Formula; System; Theory; Remark; log10 of the rate constant for desorption in s⁻¹ at 200 °C; log10 of the rate constant for desorption in s⁻¹ at 300 °C; log10 of the rate constant for desorption in s⁻¹ at 400 °C
N(CH3)3 on the (110) surface of molybdenum; -; detailed balance with unit sticking on rev-vdW-DF2; this method missed its lab check on binding energies; 4.9; 6.9; 8.2
AlClI2 adsorbed on Al/Ni-terminated NiAl(110); -; detailed balance with unit sticking on rev-vdW-DF2; "this method missed its lab check on binding energies; a pose with a barely broken bond is lower; some starts fell apart, so it may be short-lived"; -2.8; 0.6; 3.0
HCOOH on the (111) surface of rhodium; -; detailed balance with unit sticking on optB88-vdW//rev-vdW-DF2; "the same calculation in rev-vdW-DF2 missed its lab check on binding energies; some starts fell apart, so it may be short-lived"; 8.6; 9.9; 10.8
adsorbed HCHO on Si-terminated C54-TiSi2(111); -; detailed balance with unit sticking on optB88-vdW//rev-vdW-DF2; the same calculation in rev-vdW-DF2 missed its lab check on binding energies; 2.1; 4.7; 6.5
MoO2Br2/t-MoSi2(112) (Si-terminated); -; detailed balance with unit sticking on optB88-vdW//rev-vdW-DF2; "the same calculation in rev-vdW-DF2 missed its lab check on binding energies; some starts fell apart, so it may be short-lived"; -14.1; -8.5; -4.6
SiO/RhAl(110) with mixed Al/Rh termination; -; detailed balance with unit sticking on optB88-vdW//rev-vdW-DF2; the same calculation in rev-vdW-DF2 missed its lab check on binding energies; -11.7; -6.8; -3.3
HI adsorbed on Al-terminated γ-TiAl(110); -; detailed balance with unit sticking on optB88-vdW//rev-vdW-DF2; the same calculation in rev-vdW-DF2 missed its lab check on binding energies; 11.4; 11.8; 12.1
CH3CHCH2 adsorbed on N-terminated ε-TaN(10-11); -; detailed balance with unit sticking on optB88-vdW//rev-vdW-DF2; the same calculation in rev-vdW-DF2 missed its lab check on binding energies; -3.3; 0.4; 3.0
cyclo[CH(SiCl3)CHCHCHCH] adsorbate on the Ru/Si-terminated (110) facet of RuSi (CsCl type); -; detailed balance with unit sticking on optB88-vdW//rev-vdW-DF2; the same calculation in rev-vdW-DF2 missed its lab check on binding energies; 5.3; 7.7; 9.3
Ru(tmm)(CO)3 adsorbed on Ru(10-11); tmm: trimethylenemethane; detailed balance with unit sticking on r2SCAN+rVV10//rev-vdW-DF2; the same calculation in rev-vdW-DF2 missed its lab check on binding energies; -34.3; -24.9; -18.4
WOCl2/t-WSi2(112) (Si-terminated); -; detailed balance with unit sticking on rev-vdW-DF2; "this method missed its lab check on binding energies; some starts fell apart, so it may be short-lived"; -24.0; -16.5; -11.3
SiH3I adsorbed on the (111) facet of NiSi2 with Si as the terminating layer; -; detailed balance with unit sticking on optB88-vdW//rev-vdW-DF2; the same calculation in rev-vdW-DF2 missed its lab check on binding energies; 11.2; 11.8; 12.3
MoF3 adsorbed on the (110) facet of Mo3Si with Si as the terminating layer; -; detailed balance with unit sticking on optB88-vdW//rev-vdW-DF2; the same calculation in rev-vdW-DF2 missed its lab check on binding energies; -20.7; -14.0; -9.3
SiCl3N(C(CH3)(NCH3))(CH3) on a δ-Ni2Si(100) surface with an outermost Ni layer (Miller indices for b < a < c); -; detailed balance with unit sticking on optB88-vdW//rev-vdW-DF2; "the same calculation in rev-vdW-DF2 missed its lab check on binding energies; a lower, chelated state may have been missed; some starts fell apart, so it may be short-lived"; 3.3; 6.1; 8.0
HN(CH3)2 on the (111) surface of nickel; -; detailed balance with unit sticking on optB88-vdW//rev-vdW-DF2; the same calculation in rev-vdW-DF2 missed its lab check on binding energies; 4.6; 6.7; 8.2
AlH3(N(CH3)3) adsorbed on Al/Sc-terminated Al3Sc(111); -; detailed balance with unit sticking on rev-vdW-DF2; "this method missed its lab check on binding energies; some starts fell apart, so it may be short-lived"; 1.8; 4.4; 6.2
Al(CH3)Cl2 adsorbed on the (110) facet of Al3Ta with Al as the terminating layer; -; detailed balance with unit sticking on r2SCAN+rVV10//rev-vdW-DF2; the same calculation in rev-vdW-DF2 missed its lab check on binding energies; -5.0; -1.2; 1.4
SiCl2I2 adsorbed on Si-terminated MnP-type RhSi(011) (axes b < a < c); -; detailed balance with unit sticking on optB88-vdW//rev-vdW-DF2; the same calculation in rev-vdW-DF2 missed its lab check on binding energies; 7.4; 9.0; 10.1
Al(CH3CH(CH3)O)I2 adsorbed on Al-terminated Al3Ti(110); -; detailed balance with unit sticking on optB88-vdW//rev-vdW-DF2; the same calculation in rev-vdW-DF2 missed its lab check on binding energies; -12.1; -6.7; -3.0
SiF3N(CH3)2 adsorbed on the (10-12) facet of TaSi2 with Si as the terminating layer; -; detailed balance with unit sticking on rev-vdW-DF2; this method missed its lab check on binding energies; 11.9; 12.8; 13.4
SiCl2 adsorbed on Si-terminated ZrSi2(021) (axes c < a < b); -; detailed balance with unit sticking on RPBE//rev-vdW-DF2; the same calculation in rev-vdW-DF2 missed its lab check on binding energies; -0.1; 2.8; 4.8
SiClI3 adsorbed on Si-terminated CoSi2(111); -; detailed balance with unit sticking on r2SCAN+rVV10//rev-vdW-DF2; the same calculation in rev-vdW-DF2 missed its lab check on binding energies; 10.8; 11.8; 12.6
CH3 bound to the (001) face of β-Mo2N terminated by both molybdenum and nitrogen; -; detailed balance with unit sticking on RPBE//rev-vdW-DF2; the same calculation in rev-vdW-DF2 missed its lab check on binding energies; -0.2; 2.6; 4.6
CO2 adsorbed on N/Ti-terminated TiN(100); -; detailed balance with unit sticking on r2SCAN+rVV10//rev-vdW-DF2; the same calculation in rev-vdW-DF2 missed its lab check on binding energies; 5.0; 7.1; 8.5
Ir(Me-amd)(CO)2 adsorbed on Ir(111); Me-amd: N,N'-dimethylacetamidinate; detailed balance with unit sticking on RPBE//rev-vdW-DF2; the same calculation in rev-vdW-DF2 missed its lab check on binding energies; 3.9; 6.5; 8.3
SiH4 on the (110) surface of tungsten; -; detailed balance with unit sticking on optB88-vdW//rev-vdW-DF2; the same calculation in rev-vdW-DF2 missed its lab check on binding energies; -10.0; -5.5; -2.3
SiF3I/CoSi(100) with mixed Co/Si termination; -; detailed balance with unit sticking on optB88-vdW//rev-vdW-DF2; the same calculation in rev-vdW-DF2 missed its lab check on binding energies; 8.5; 9.7; 10.6
Al(CH3CH(CH2)CH3)2(EtCp) adsorbed on Al/Co-terminated CoAl(110); -; detailed balance with unit sticking on optB88-vdW//rev-vdW-DF2; "the same calculation in rev-vdW-DF2 missed its lab check on binding energies; the program warned about an electronic state"; -10.9; -5.4; -1.5
adsorbed SiH3Cl on the silicon-terminated (210) surface of HfSi (indexed with b < c < a); -; detailed balance with unit sticking on optB88-vdW//rev-vdW-DF2; the same calculation in rev-vdW-DF2 missed its lab check on binding energies; 1.4; 4.1; 5.9
CO adsorbed on Al-terminated RuAl(100); -; detailed balance with unit sticking on RPBE//rev-vdW-DF2; the same calculation in rev-vdW-DF2 missed its lab check on binding energies; 9.6; 10.5; 11.1
Al(N(CH3)2)2(Me-amd)* on Al–Ir-terminated IrAl(110); Me-amd: N,N'-dimethylacetamidinate; detailed balance with unit sticking on optB88-vdW//rev-vdW-DF2; the same calculation in rev-vdW-DF2 missed its lab check on binding energies; -7.5; -2.1; 1.7
O3 on the (111) surface of platinum; -; detailed balance with unit sticking on RPBE//rev-vdW-DF2; the same calculation in rev-vdW-DF2 missed its lab check on binding energies; 6.3; 8.1; 9.3